Within r2SCAN, GaAl2P3 (P3m1) (-2.4% biaxial strain in the (0001) plane) is found to have a hole mass (harmonic mean over directions) of 0.312 m_e, an energy relative to the unstrained cell of 15.59 meV/atom and a mean in-plane stress, positive in tension of -5.260 GPa.